monoclinic hafnium(IV) oxide, carbon interstitial, charge -1, spin 1/2, about C1 symmetry, nucleus: Hf with 7 O at 2.04 to 2.28 Å and 1 C at 2.51 Å, 2.51 Å from the atom with the most spin / HSE06 (remark: this charge is never the stable one; the isotropic part lacks core polarization) / ¹⁷⁷Hf isotropic hyperfine parameter a_iso -14.2 MHz / dipolar ¹⁷⁷Hf hyperfine coupling constant T (A∥ = a_iso + 2T) 2.81 MHz